First-principles data

Calculations on trigonal Zn3SSe2 (#156) with DFT-PBE yield a calculated bandgap energy of 1.2 eV.